First-principles data

Mg4SbPN6 (No. 8) was studied in r2SCAN meta-GGA, where its hole mass (harmonic mean over directions) equals 1.421 m_e.
Within HSE12, calcium thioaluminate (No. 111) (remark: doubtful) is found to have a hole mass (harmonic mean over directions) of 1.091 m_e.